| Compound | System | Method | Remark | Segregation energy from the ninth atomic layer to the third atomic layer (under a dimer row) (negative if favourable) [eV] |
|---|---|---|---|---|
| Cl-covered Ge(001)-2×1 | neutral Te atom on Ge's site, 1.28 nm² cell | r2SCAN+rVV10 | this method missed its lab check; includes a rearrangement of the surface | -1.02 |